4H-SiC(0001) with a monolayer of H (one on each outermost Si atom), etch step (*C)2Si(OH)2 + H2O(g) → (*C)Si(OH)3 + *CH (H2O breaking the Si-C back bond; once the site has reacted with 1 H2O), supercell cross-section 0.98 nm² by r2SCAN+rVV10 (remark: on the hexagonally stacked one of this polytype's two terraces) → length of the new silicon–oxygen bond in the reaction product 1.63 Å, length of the new carbon–hydrogen bond in the reaction product 1.08 Å
β-Si3N4(0001) with 6.0 NH2 and 6.0 NH per nm², band of the Si-N stretch of NH2 bonded to Si (mixed with the motion of the slab's own bonds; rock of NH2 bonded to Si; 5 modes per cell) at the reacting site after the step N-H* + HfI4 → N-HfI3* + HI, 1.5 nm² cell by rev-vdW-DF2 (remark: the product may have lower forms) → mean bond length ⟨r⟩ of the stretching bonds 1.732 Å
Ta in P42/mnm, He migration by the interstitial mechanism, in the slowest direction, nearly isotropic by r2SCAN + harmonic transition-state theory (remark: not checked against measurements) → common logarithm of the diffusion constant in m² s⁻¹ at 100 °C -12.9, common logarithm of the diffusion constant in m² s⁻¹ at 400 °C -10.0, common logarithm of the diffusion constant in m² s⁻¹ at 800 °C -8.7, diffusion activation energy Q (from the slope of the Arrhenius plot at 400 °C) 0.46 eV, log₁₀[D₀/(m² s⁻¹)] at 400 °C -6.5
Al(acac)(CH₃) → Al(CH₃) + acac, all adsorbed on Ru(101̄1), acac: acetylacetonate by harmonic transition-state theory on r2SCAN+rVV10//rev-vdW-DF2 (remark: the same calculation in rev-vdW-DF2 missed its lab check on barriers; the barrier may be too low, as DFT didn't follow the whole path) → lg(k_fwd/s⁻¹) at 200 °C 1.7, lg(k_fwd/s⁻¹) at 300 °C 3.8, lg(k_fwd/s⁻¹) at 400 °C 5.3, log10 of the backward rate constant in site⁻¹ s⁻¹ at 300 °C and unit coverages 5.0
B diffusion along the Σ19 (116)[1-10] symmetric tilt grain boundary in bcc Mo by DFT (PBEsol) (remark: the same calculation in r2SCAN missed its lab check) → Em of interstitial B along [11̄0] 1.39 eV
vanadium(III) nitride (VN) in Fm3̄m, pure shear stress on the (111) plane in the [112̄] direction by r2SCAN meta-GGA (remark: this method missed its lab check; in r2SCAN the structure is unstable, or nearly so, even before it's strained; another distortion may set in much earlier; earlier instabilities weren't tested) → theoretical strength in shear τth (first local maximum of the Cauchy stress) 51.5 GPa, ratio of ideal shear strength to shear modulus 0.260
amorphous gallium zinc oxide with an atomic Ga:Zn ratio of 5:1, O atom (bonded to 2 Ga and 1 Zn at 1.82 to 2.06 Å), melt-quench model no. 7, without defects by r2SCAN meta-GGA (remark: such values missed their lab check; a learned potential made the glass) → ¹⁷O NMR quadrupolar coupling parameter C_Q 4.49 MHz, quadrupolar asymmetry 0.70
amorphous In-Ga-Zn-O (In:Ga:Zn = 1:2:1), Ga atom (bonded to 5 O; 3.01 Å from the defect) at an O vacancy with one H 2.3 Å away (charge -1; as H on metal; the missing O was bonded to 1 In, 2 Ga and 1 Zn; the metals nearest to the vacant site are Ga at 1.6 Å, In at 1.7 Å, Ga at 2.5 Å, Zn at 2.6 Å and In at 3.7 Å) by LAK on r2SCAN geometries (remark: such values missed their lab check; a learned potential made the glass; metals trap two of the electrons, and in HSE06 such forms are almost never as stable as charge +1) → ⁷¹Ga QCC (C_Q) -13.0 MHz
monoclinic zirconium(IV) oxide in P2₁/c, Ir_Zr defect, charge -2, spin 1/2, about C1 symmetry, nucleus: O with 1 Ir at 1.99 Å and 3 Zr at 2.12 to 2.28 Å, 1.99 Å from the atom with the most spin by HSE06 hybrid DFT (remark: this charge is never the stable one) → integrated p spin density inside the atomic PAW sphere 0.035 electrons
GaN (101̄0) surface, otherwise clean, reaction GaCl2* + H* → GaCl* + HCl(g) (elimination from an adsorbed fragment; the group's Cl leaves with the other site's H) at two bonded surface atoms (Ga-H and N-GaCl2), periodic surface cell, 1.32 nm² by r2SCAN+rVV10 (remark: the surface rearranged as it relaxed) → zero-point vibrational contribution to the energy of reaction to the separated products -0.06 eV
polar orthorhombic (Pca21) HfO2 with Sr on 6.25% of the cation sites and Ta on 12.5% of the cation sites, stress-free, one quasi-random Hf26Ta4Sr2O64 cell, uniform polarization reversal with oxygen crossing the cation planes, through Pbcm by r2SCAN+rVV10 → volume per cation site (TS) 32.94 Å^3, calculated E_gap (at the transition state) 3.78 eV
SiF₃-C₂H₅ cluster (modelling a low-k film, as deposited or after a plasma) undergoing Si-C bond cleavage by HF₂⁻ in water, 1 M etchant, 3 more waters treated explicitly, associative channel, distinct from the lowest-lying path found by DLPNO-CCSD(T)/CBS//B3LYP-D4 plus ωB97M-V/SMD solvation (remark: this method missed its lab check) → Gibbs free energy barrier at 25 °C (largest rise from the reactants or any preceding minimum) 127.8 kJ/mol
aluminium arsenide (AlAs), Al_As defect, net spin moment: 1 μB for charge -1, 0 μB for charge -2 by r2SCAN meta-GGA (remark: from an extrapolated curve; such barriers missed their lab check, and real ones can be far lower) → classical activation energy for hole capture at charge -2, from the CC diagram 1.43 eV
α-AlF₃(011̄2) at its fivefold-coordinated site, ligand transfer F* + AlCl(CH3)2 → Cl* + AlF(CH3)2, which hands Cl to a top Al atom (originally bonded to 5 F; already with 1 Cl in place of as many F), 1.92 nm^2 surface supercell by HSE06-D3(BJ)//r2SCAN+rVV10 (remark: not checked against measurements; other bonds change too) → initial-state adsorption energy E_ads (negative values indicate binding) -1.75 eV
diamond-cubic Ge in Fd-3m, C on Ge's site next to N on Ge's site, at the measured lattice, charge -1, C3v symmetry by r2SCAN meta-GGA (remark: the cell may be too small) → mean C–Ge distance over 3 neighbors of the defect C atom in a 64-site cell with one k-point 1.944 Å, mean N–Ge distance over 3 neighbors of the defect N atom in a 64-site cell with one k-point 1.941 Å, total spin moment m_spin 0 Bohr magnetons
wurtzite AlN in P63mc, Y on Al's site next to interstitial N, charge +2, spin 1/2, about C1 symmetry, nucleus: Y with 6 N at 2.11 to 3.10 Å, part of the defect, 2.35 Å from the atom with the most spin by DD-PBE0 on HSE06 geometries → Voronoi atomic spin population ρ 0.008 electrons
bixbyite diindium trioxide in Ia3̄, Mg_In-Zn_In pair, charge -1, spin 1/2, on the In site with 6 O at a mean 2.18 Å and the In site with 6 O at a mean 2.19 Å, about C1 symmetry, nucleus: In with 6 O at 2.13 to 2.25 Å, 4.8 Å from the atom with the most spin by PBEsol on HSE06 geometries (remark: this charge is never the stable one; the sign means little, as η is near 1) → ¹¹⁵In nuclear quadrupole coupling constant 98.3 MHz
the reaction Rh(Cp)* + H* → Rh* + CpH* on Rh(211) by harmonic transition-state theory on rev-vdW-DF2 (remark: this method missed its lab check on barriers; an adsorbate's ring lies on the surface, and has nearly left its metal; only an estimate, as no saddle converged) → log10 of the forward rate constant in site⁻¹ s⁻¹ at 200 °C and unit coverages 3.6, log10 of the forward rate constant in site⁻¹ s⁻¹ at 300 °C and unit coverages 5.2, log10 of the forward rate constant in site⁻¹ s⁻¹ at 400 °C and unit coverages 6.4
anatase TiO2 in I41/amd, N on O's site, net spin 1 μB at charge +2 and 0 μB at charge +1, in a metastable form at charge +2 by r2SCAN meta-GGA (remark: one charge is never the lowest (negative U); such energies were too low in their lab check) → vertical excitation energy from the defect level to the CBM, initial charge state +1 2.06 eV
CH adsorbed on the silicon-terminated (112) face of tetragonal WSi₂ already covered with 12.1 oxygen atoms per square nanometer, cell cross-section 1.24 nm^2 by rev-vdW-DF2 (remark: this method missed its lab check on clean surfaces; the surface itself rearranges; the layer rearranges into a higher form than its reference, and a lower one may exist; may include a further rebuilding of the surface) → formation energy referenced to gas-phase CH₄ and H₂ 1.63 eV, change in adsorption energy relative to the clean surface (positive = weaker binding) 0.86 eV
hydroxylated rutile SnO2(110), with 4.7 terminal OH and 4.7 bridging OH per nm², reaction O-ZnMe* + H2O → O-Zn(OH)* + CH4 (co-reactant's ligand exchange; following O-H* + ZnMe2 → O-ZnMe* + CH4; the grafted Zn is bonded to one O and one OH of the surface), 1.29 nm² cell by r2SCAN+rVV10 (remark: other bonds change too; sensitive to the slab's thickness) → ZPE contribution to the overall reaction energy, with reactants and products both at infinite separation 0.12 eV
initially clean m-WO₃(001) after O → 2 Cl exchange at 3.7 O sites per nm², 1.08 nm^2 surface supercell by r2SCAN+rVV10 (remark: from a provisional projection) → average ICOHP of the Cl-W bonds for added Cl coordinated to 1 W -5.11 eV, avg. Cl-W bond order from ICOBI, added Cl on 1 W 0.87
R3m InGaZnO₄ with 11.1% of the Zn atoms replaced by Tl (1.4×10²¹ cm⁻³), gallium and zinc occupying different crystal layers, neutral dopant superlattice, r2SCAN cell parameters of the undoped host, SOC excluded by TASK on r2SCAN geometries (remark: not checked against measurements; its carriers are neither clearly free nor bound; the conduction band edge is ill-defined) → shift of the lowest majority-spin component of the split CBM relative to the undoped CBM -0.520 eV, fraction of the majority-spin conduction-band-edge spectral weight in the lowest of its split levels 78 %, shift of the second-lowest majority-spin component of the split CBM relative to the undoped CBM 1.123 eV, spectral weight of the second-lowest CBM-derived level (majority spin) 21 %
monoclinic hafnium(IV) oxide in P2₁/c, N_O-Ti_Hf pair, charge +2, spin 1/2, on the O site with 3 Hf at a mean 2.08 Å, about C1 symmetry, nucleus: Hf with 7 O at 2.06 to 2.26 Å, 3.1 Å from the atom with the most spin by HSE06 hybrid DFT (remark: hardly checked against measurements for such a metal; the isotropic part lacks core polarization) → isotropic hyperfine coupling constant of ¹⁷⁷Hf 18.8 MHz, dipolar ¹⁷⁷Hf hyperfine coupling constant T (A∥ = a_iso + 2T) 1.71 MHz